Simulation summary

Calculations on monoclinic C2GeS3Y6 (#12) with r2SCAN yield a volume of 21 Å³/atom. Calculations on orthorhombic Al3Ge4La2 (#64) with r2SCAN (remark: metallic, and in good metals electrons carry most of the heat) yield a bulk over shear modulus of 1.80, a longitudinal sound speed of 4.70 km/s, a transverse sound speed of 2.66 km/s, a mean sound speed of 2.95 km/s, a Debye temperature of 320 K and a minimum lattice thermal conductivity of 0.74 W/(m K). Calculations on tetragonal In2MgSn2 (#127) with r2SCAN yield an electrons per atom (filled shells, Sn 5p) of 2.8 and a band centre from the Fermi level (filled shells, Sn 5p) of -3.04 eV. Calculations on cubic CoCuGaSc (#216) with r2SCAN yield a largest spin moment within a sphere of 1.62 μB. Calculations on CuGaGeS4 (I-4) with r2SCAN yield a bulk modulus of 52 GPa. Calculations on α-F2Sn with r²SCAN shifted to the HSE06 gap yield a refractive index at long wavelengths of 1.86, an electronic permittivity of 3.47, a refractive index at 589 nm of 1.93, a birefringence at long wavelengths of 0.086, a birefringence at 589 nm of 0.111 and a Abbe number of 18. Calculations on cubic F12KLi3Mn4 (#204) with r²SCAN+U yield a nearest neighbours (Li–F) of 1.97 Å, a nearest neighbours (Mn–F) of 2.12 Å and a nearest neighbours (K–F) of 2.82 Å. Calculations on hexagonal AsNi2S2 (#194) with r²SCAN+rVV10 yield a states at the Fermi level per eV per atom of its element (Ni 3d) of 0.37, a states at the Fermi level per eV per atom of its element (As 4s) of 0.012, a states at the Fermi level per eV per atom of its element (As 4p) of 0.11 and a states at the Fermi level per eV per atom of its element (S 3p) of 0.39. Experimentally, NbO4Sb (stibiocolumbite, Pna21) has a refractive index of 2.4588 (at 589 nm, greatest principal value, natural mineral, may contain Ta). With r²SCAN shifted to the HSE06 gap, we obtain for orthorhombic NbO4Sb (#52) a refractive index at long wavelengths of 2.29, an electronic permittivity of 5.26, a refractive index at 589 nm of 2.39, a birefringence at long wavelengths of 0.064, a birefringence at 589 nm of 0.065 and a Abbe number of 18. With r2SCAN, we obtain for monoclinic AlBa2Pd6Sn (#12) a mean Bader charge (Ba) of 1.33 e, a mean Bader charge (Pd) of -0.77 e, a mean Bader charge (Al) of 1.69 e and a mean Bader charge (Sn) of 0.29 e. Calculations on tetragonal CoGa4La2Sn2 (#139) with r2SCAN yield a plasma frequency of 2.80 eV, a rms Fermi velocity of 4.04 ×10⁵ m/s, a resistivity times mean free path of 27.0 ×10⁻¹⁶ Ω m², a lowest plasma frequency of 2.78 eV, a highest plasma frequency of 2.84 eV and a resistivity times mean free path along best axis of 26.1 ×10⁻¹⁶ Ω m². Calculations on tetragonal AlInSrZn2 (#107) with r2SCAN yield a width of hyperbolic range of 0.00 eV and a mean interband ε2 from 800 to 2500 nm of 20. With r²SCAN+rVV10, we obtain for rhombohedral HIrS2 (#160) a nearest neighbours (H–S) of 1.40 Å and a nearest neighbours (Ir–S) of 2.34 Å. With r2SCAN, we obtain for hexagonal Bi2Sc6V (#189) a states at the Fermi level of 0.60 per eV per atom. Calculations on tetragonal Fe2Pt (#141) with r2SCAN yield a plasma frequency of 5.18 eV, a rms Fermi velocity of 4.63 ×10⁵ m/s, a resistivity times mean free path of 11.8 ×10⁻¹⁶ Ω m², a lowest plasma frequency of 4.44 eV, a highest plasma frequency of 5.51 eV and a resistivity times mean free path along best axis of 9.94 ×10⁻¹⁶ Ω m². Calculations on trigonal Ga2LaNi2Y (#164) with r2SCAN yield a width of hyperbolic range of 0.00 eV and a mean interband ε2 from 800 to 2500 nm of 34. Calculations on Ca2Pt4Ge3Sb (P-4m2) with r2SCAN yield a formation energy of -0.8 eV/atom. With r2SCAN, we obtain for orthorhombic Al9Au2Y3 (#71) a reflectance (450 nm) of 59 %, a reflectance (550 nm) of 61 %, a reflectance (633 nm) of 57 % and a reflectance (650 nm) of 57 %. Calculations on Li2ScNpF8 (C2) with r2SCAN yield an energy above hull of 40 meV/atom, a cohesive energy of 5.39 eV/atom, a density of 5.21 g/cm³ and a formation energy with spin-orbit coupling of -3.809 eV/atom. With r2SCAN, we obtain for Ag5GaAl2 (Pbam) a permittivity at 633 nm (ε1) of -17 and a permittivity at 633 nm (ε2) of 18. Calculations on monoclinic C8H16CuIN4S2 (#15) with r²SCAN+rVV10 shifted to the HSE06 gap yield a refractive index at long wavelengths of 1.80, an electronic permittivity of 3.24, a refractive index at 589 nm of 1.84, a birefringence at long wavelengths of 0.246, a birefringence at 589 nm of 0.278 and a Abbe number of 27. Calculations on Ca2MnPt7P3 (I-4m2) with r2SCAN yield a resistivity times mean free path along worst axis of 115 ×10⁻¹⁶ Ω m² and a spin polarisation of current of 27 %. With r2SCAN, we obtain for half-Heusler ErNiSb (remark: 4f levels left out) a theoretical least direct gap of 1.32 eV, a theoretical band gap with spin-orbit coupling of 0.37 eV and a theoretical least direct gap with spin-orbit coupling of 1.24 eV. Calculations on triclinic Mn2O8P2Sr (#2) with r²SCAN+U shifted to the HSE06 gap yield a refractive index at long wavelengths of 1.66, an electronic permittivity of 2.76, a refractive index at 589 nm of 1.68, a birefringence at long wavelengths of 0.011, a birefringence at 589 nm of 0.011 and a Abbe number of 63.